First-principles data

At the r²SCAN+U level, a random alloy of Mo0.5Sn0.5O2 in P42/mnm shows a volume of 11.9 A^3/atom.
According to r2SCAN, Cu as a dilute alloying solute in V₅SiC₂ in I4/mcm (remark: it replaces Si) has a dissolution energy at saturation of 0.86 eV and a solute-induced volume change of 0.3 Å³ per solute atom.
According to r²SCAN+rVV10, the (10-10) facet of AgC₂N₃ in P3₁21 (terminated by N over C, a half layer of C₂N₂, N, Ag and N) has a surface energy per unit area of 0.21 J m⁻².
According to r²SCAN+rVV10 with HSE06 band edges, a Eu-on-In substitution (EuIn) in ZnInAsTe in R3m (remark: further charges may be stable) has a no. of unpaired electrons for defect charge 0 of 6 and a no. of unpaired electrons for defect charge -1 of 7.